Computed values

formula; space group; theory; maximum Stoner product Iχ_0
InPb3; Pm-3m; linear response in LDA; 0.23